Computed values

Q: What does DFT-PBEsol give for Zn2GaPN4 (I-4) (+1% biaxial strain in the (001) plane) (remark: without LO-TO splitting)?
A: The highest-frequency Γ mode without LO–TO splitting is 858 cm⁻¹.

Task: estimate the DFT-r2SCAN result for Cu₂GeS₂Te (Imm2) (uniaxial [010] strain of +1%).
Answer: E_strain 0.661 meV/atom and uniaxial normal stress (compression negative) 1.012 GPa

Task: estimate the HSEsol result for HP3-SiS₂ (uniaxial [001] strain of -1.5%).
Answer: computed smallest direct gap 4.231 eV

Task: estimate the DFT-PBEsol result for Ge₄Te₇Se (P3m1) (remark: doubtful: the cell and its end members may not have kept one structure).
Answer: mixing energy relative to GeTe₂ and GeSe₂ in the P-3m1 structure 2.803 meV/atom

Task: estimate the DFT (LDA) result for MnCo₂Pb (Fm-3m).
Answer: average volume per atom 13.1 Å^3/atom

Task: estimate the DFT-PBEsol result for B1 CdO.
Answer: DOS near E_F (about ±0.2 eV) 0.249 states/eV per atom and average v_F 2.298 10⁵ m/s

Task: estimate the HSEsol result for ScMgLa₂ (Pmm2).
Answer: average volume per atom 29.5 Å^3/atom

Q: What does DFT-PBEsol give for Sc6RhP2 (P-62m)?
A: The formation enthalpy is -0.93 eV/atom.

Task: estimate the DFT-HSE06 result for YSi (P2₁/m).
Answer: DOS near E_F (about ±0.4 eV) 0.422 states/eV per atom

Q: What does DFT-r2SCAN give for Na2GeBr2Cl2 (Cmmm) (+3% uniaxial strain along [010], other dimensions held) (remark: without LO-TO splitting)?
A: The highest-frequency Γ mode without LO–TO splitting is 207 cm⁻¹.

Q: What does EAM (force field) give for WTaAl₁₀ (P312)?
A: The average volume per atom is 16.9 Å^3/atom.

Q: What does DFT-r2SCAN give for TiWSi2C4 (P3m1)?
A: The average volume per atom is 11.6 Å^3/atom.